Computed values

RhCl(PF₃)₂ adsorbed on Rh(211) with a precoverage of 7.9 CH₃ nm⁻², 1.78 nm² cell
functional: rev-vdW-DF2
remark: the layer rearranges into a higher form than its reference, and a lower one may exist; a pose with a barely broken bond is lower; an adsorbed state may be short-lived; the search may have missed a lower arrangement of the layer
shortest adsorbate-surface Rh-Rh bond length: 2.64 angstrom
shortest Cl–Rh bond length between adsorbate and surface: 2.46 angstrom
shortest P–Rh bond length between adsorbate and surface: 2.17 angstrom
rhodium–chlorine bond length in the adsorbate: 2.40 angstrom
maximum Rh–P bond distance in the adsorbate: 2.97 angstrom
maximum F–P bond distance in the adsorbate: 1.60 angstrom